[GGA-PBEsol] In3Ga2As2Sb3 (Cm), Si-on-As substitution (SiAs) (next to 3 Ga and 1 In), 1 of 6 replaced: theoretical HOMO-LUMO gap = 0.000 eV